compound  space group  case  method  remark  result
o-hafnium(IV) oxide  Pca21  silicon replacing hafnium (Si(Hf)), net spin 0 μB at charge 0 and 1 μB at charge -1, in a metastable form at charge 0  DD-r²SCAN  such values missed their lab check  vertical photoionization energy for electron emission from charge state -1 3.81 eV; vertical optical emission energy, defect to valence band, charge -1 before capture 3.06 eV
dysprosium sesquioxide (Dy2O3)  Ia-3  iron interstitial defect (Fe(i)), in the growth that favours it most, with chemical potentials relative to the elements of 0 eV for Fe  r²SCAN with HSE06 band edges  a lower state may be missing; an unsure finite-size correction; the guest's 4f shell is frozen; not checked against measurements  E_form at the VBM (q = +5) -5.69 eV; E_form at the VBM (q = +4) -5.50 eV; E_form at the VBM (q = +3) -5.09 eV
Rh(hfac)(CO)2 adsorbed on Rh(211) precovered with 11.2 B per nm²  -  1.78 nm² cell, hfac: hexafluoroacetylacetonate  rev-vdW-DF2  -  nearest surface B distance from adsorbate Rh 2.11 Å; shortest Rh(adsorbate)–Rh(surface) bond length 2.65 Å; nearest surface Rh distance from adsorbate C 1.94 Å; maximum Rh-C bond length within the adsorbate 2.09 Å; maximum C-O bond length within the adsorbate 1.32 Å; maximum Rh-O bond length within the adsorbate 2.18 Å
amorphous indium-zinc oxide (1:5 In:Zn)  -  Zn atom (bonded to 4 O; 2.04 Å from the defect) at an O vacancy (charge 0; the missing O was bonded to 4 Zn; nearest metals Zn at 1.6 Å, Zn at 1.7 Å, Zn at 1.8 Å, Zn at 2.0 Å and Zn at 3.4 Å)  HSE06 on r²SCAN geometries  such values missed their lab check; a learned potential made the glass  zinc-67 quadrupolar coupling C_Q 19.7 MHz
Si-O bond rupture in the Si(C6H5)(OH)2-OSiH3 model cluster by HF2⁻(aq), representing a low-k film or a silane monolayer  -  3 further explicit waters, etchant at 1 mol/L, associative path  r²SCAN-D4/SMD//B3LYP-D4  this method missed its lab check  Gibbs energy of activation at 25 °C taken as the largest increase from the reactants or any preceding minimum 39.8 kJ mol⁻¹; log10 of the Eyring rate constant per bond (s⁻¹) at 25 °C and 1 M etchant 5.8
homogeneous gas-phase protolytic reaction between SiBr3F and HF producing SiBr2F2 and HBr  -  -  PBE0-D3(BJ)//ωB97X-D3(BJ)  the same calculation in ωB97M-V missed its lab check on activation energies  activation enthalpy at 298 K relative to the separated reactants on the singlet surface 102.3 kJ mol⁻¹
near-interfacial V_Ge center in a SiO2-on-Ge(001) stack  -  0.8 Å into the Ge from interface 1, at a site bonded to 2 Ge + 2 O, Fermi level at the VBM of Ge, against Ge  r2SCAN  one site in one model; includes a wider rearrangement of the stack; the carrier is trapped on other atoms nearby; not converged with the cell's size; not checked against measurements  ΔH_f (q = -1) 2.32 eV
amorphous In-Ga-Zn-O (In:Ga:Zn = 4:1:1)  -  O atom (of a hydroxyl; neighbours Ga at 2.05 Å (which has 6 O), In at 2.26 Å (5 O), In at 2.34 Å (6 O); H at 0.991 Å; 0.99 Å from the defect) at interstitial H (charge +1; as a hydroxyl; nearest metals Ga at 2.7 Å, In at 2.7 Å, In at 2.8 Å, In at 2.9 Å and In at 3.0 Å)  LAK with a full core hole on r²SCAN geometries  such values missed their lab check; a learned potential made the glass; includes a lasting rearrangement of the glass  shift in the O K-edge absorption threshold with respect to the same atom without the defect 2.01 eV; change in oxygen K-edge X-ray absorption centroid energy from that of the same atom without the defect 1.01 eV
aluminium antimonide (AlSb)  F-43m  hafnium replacing aluminum (Hf(Al)), charge +1  PBEsol  -  Hf self-force constant (same in all directions) 10.9 eV/Å²
GaN(10-10) with coadsorbed NH2 and H, one on each first-layer Ga and N atom, respectively  -  surface N atom (bonded to 2 H, and to O of the adsorbate; donating an H bond to N; 1.8 Å above the adsorbate-free surface's top heavy atom) beside reacted O3 (split into H2NO (with NH2 from the slab, with no bond to the surface) and O2 (on Ga)), coverage 1.01 per nm²  PBEsol ΔSCF on r²SCAN+rVV10 geometries  its lab check passed, but had no case like this; other products may be lower; less sure, as electrons probably drifted into a level that the hole pulls down  N 1s core-level binding energy (CLBE, from the surface's pre-adsorption vacuum level, aligned to one measured peak) 404.73 eV; binding energy offset of the nitrogen 1s photoemission peak from the substrate's own peak 3.50 eV
H-Si(110) surface with each top Si atom singly terminated  -  etch step (*Si)SiF3 + HCl(g) → *SiH + SiClF3(g) (HCl breaking the last Si-Si back bond; once the site has reacted with 2 HF), 1.25 nm² cell  HSE06-D3(BJ)//r²SCAN+rVV10  not checked against measurements; may include the relief of strain in an etched pit  E_rxn (non-interacting products minus non-interacting reactants) -1.90 eV; relative energy of the adsorbed product state (separated reactants = 0) -2.22 eV; desorption energy of the gas-phase product 0.32 eV
amorphous Al2O3 sandwiched between TiN(001) electrodes with 5.2 additional O atoms/nm²  -  Al atom (bonded to 4 O at 1.70 to 1.79 Å; bonded to the added O; 2.8 Å into the amorphous Al2O3 from the electrode's outer plane) at interstitial O (1.7 Å into the amorphous Al2O3 from the electrode's outer plane) in a stack  r2SCAN  one small model of the interface; the stack has a lower, rebuilt form; includes a wider rearrangement of the stack; atoms move off their sites  Bader charge on Al in the ground state 2.57 e; number of extra electrons on the core-ionised atom in bands within approximately 1 eV of the Fermi level 0.00
amorphous indium-zinc oxide (1:3 In:Zn)  -  O atom (bonded to 2 In and 2 Zn; to 2 In and 1 Zn without the defect; 3.79 Å from the defect) at an O vacancy with one H 3.7 Å away (charge -1; as H on metal; the missing O was bonded to 4 Zn; the metals nearest to the vacant site are Zn at 1.3 Å, Zn at 1.7 Å, Zn at 1.7 Å, Zn at 2.8 Å and In at 3.3 Å)  r2SCAN  not checked against measurements; a learned potential made the glass; it may ionize in a larger cell; metals trap two of the electrons, and in HSE06 such forms are almost never as stable as charge +1; includes a lasting rearrangement of the glass; without the cell's charged background, about 0.2 eV higher per unit of positive charge; with the core hole its sign may differ  ΔE_B(O 1s, initial state) with respect to the pristine-film O average -0.30 eV; O 1s binding energy shift in the initial-state approximation, relative to the same atom without the defect -0.07 eV
SiMe3(NMe2) adsorbed on fluorinated MgO(111), with 13.1 bridging F per nm²  -  coverage 1.09 per nm², intact  r²SCAN+rVV10  not checked against measurements  adsorption energy, defined as E(adsorbate/surface) − E(surface) − E(free adsorbate) -0.44 eV
the reaction Cu(P(CH3)3)(Cp)* + O* → Cu(P(CH3)3)* + cyclo[CH(O)CHCHCHCH]* on Cu(111)  -  -  r²SCAN+rVV10//rev-vdW-DF2  the same calculation in rev-vdW-DF2 missed its lab check; only an estimate, as no saddle converged  activation energy relative to the separately adsorbed reactants 0.61 eV
the second transition state in the aqueous cleavage of the Si-O bond of Si(OH)2F-OSi(OH)3 (a cluster model of SiO2) by F⁻  -  1 further explicit water, etchant at 1 mol/L, associative path; at this point: Si-O breaks  ωB97M-V/SMD//B3LYP-D4  -  WBI of the Si–O bond to the leaving group 0.14; IAO net charge q(Si) of the central atom 2.02 e; leaving-oxygen IAO charge -1.08 e
aqueous scission of the germanium–oxygen bond in Ge(OGeH3)(OH)2-OGeH3 (a molecular model for GeO2) by HF in the presence of H3O⁺  -  3 further explicit waters, etchant at 1 mol/L, its parts already together, associative path  LC-ωPBE-D3(BJ)/SMD//B3LYP-D4  this method missed its lab check; the change with temperature is unreliable  log10 of the Eyring rate constant per bond (s⁻¹) at 80 °C and 1 M preassociated etchant 5.9
amorphous gallium-zinc oxide (2:1 Ga:Zn)  -  Ga atom (neighbours O at 1.83, 1.85, 1.88 and 1.91 Å; nearest metal Ga at 2.90 Å; 1.93 Å from the defect) at an O vacancy (charge +2; the missing O was bonded to 2 Ga and 1 Zn; nearest metals Zn at 1.9 Å, Ga at 1.9 Å, Ga at 3.0 Å, Zn at 3.3 Å and Ga at 3.5 Å)  HSE06 on r²SCAN geometries  such values missed their lab check; a learned potential made the glass  quadrupole interaction constant C_Q of the ⁷¹Ga nucleus 19.1 MHz; EFG asymmetry parameter η 0.22
the gas-phase oxidative addition Rh(C2H4)2(acac) + PH3 → RhH(C2H4)2(acac)(PH2)  -  acac: acetylacetonate  ωB97M-V//ωB97X-D3(BJ)  this method missed its lab check on transition metals' reaction enthalpies  enthalpy of reaction at 298 K 19.6 kJ mol⁻¹; ΔG_rxn (100 °C, 1 bar) 71.1 kJ mol⁻¹; ΔG_rxn (200 °C, 1 bar) 84.9 kJ mol⁻¹; ΔG_rxn (300 °C, 1 bar) 98.5 kJ mol⁻¹; ΔG_rxn (400 °C, 1 bar) 111.8 kJ mol⁻¹
amorphous HfOF2  -  reaction Hf* + 4 F* + 3 Ga(NMe2)3(g) → Hf vacancy + HfF(NMe2)3(g) + 3 GaF(NMe2)2(g) at a top Hf atom (originally bonded to 6 F), 1.39 nm² cell  rev-vdW-DF2//r²SCAN+rVV10  r2SCAN+rVV10 missed its lab check on which materials etch; one site of one small amorphous model  overall ΔE per removed atom 3.48 eV
unpassivated InP(110) surface  -  reaction H2O → OH* + H* (dissociative adsorption), 1.47 nm² cell  RPBE//r²SCAN+rVV10  not checked against measurements  E_ads before reaction (negative = bound) -0.49 eV; reaction energy relative to the separated reactants 0.80 eV; ΔE_rxn from the separated reactants to the product, at the most favourable site found -0.06 eV
cubic SrTiO3  Pm-3m  Se on O's site  r2SCAN  -  Bader charge of the Se atom in charge state +4 0.79 e; Bader charge of the Se atom in charge state +2 -0.17 e; Bader charge of the Se atom in charge state 0 -1.08 e
Ir(acac)(CO)2 adsorbed on Ir(211) precovered with 2.2 B per nm²  -  1.82 nm² cell, acac: acetylacetonate  optB88-vdW//rev-vdW-DF2  the same calculation in rev-vdW-DF2 missed its lab check on clean surfaces  energy of adsorption (negative = exothermic) -3.54 eV
α-quartz SiO2  P3221  F on O's site next to Hf on Si's site, net spin 1 μB at charge 0 and 0 μB at charge -1, in a metastable form at charge 0  DD-r²SCAN  one charge is never the lowest (negative U); it has rearranged away from the named sites; one vibration describes it poorly; such barriers missed their lab check, and real ones can be far lower  height of the crossing point above the initial-state minimum in the configuration coordinate diagram, electron capture at q = 0 0.47 eV; Marcus-theory energy barrier to electron capture, initial charge 0 0.23 eV